DFT results

Formula & Case & Theory & Remark & Separation between the Sn under attack and the departing O [angstrom] & r(Sn_attacked–N_molecule) [angstrom] & Separation between the incoming molecule's N and the transferred H [angstrom] & Interatomic distance between the departing O and the migrating H [angstrom] \\
\hline
vitreous ZnSnO3 & reaction Sn-O + NH3 → Sn-NH2 + H-O of one molecule with one Sn-O bond, reactant state with adjacent molecule, typical Sn–O bond 2.04 Å, attacked Sn with 6 O, leaving O bonded to 2 Sn and 1 Zn, angles to the bond 127° and 128° & r²SCAN+rVV10 & a learned potential made the glass; other bonds change too & 2.03 & 3.20 & 1.02 & 1.99 \\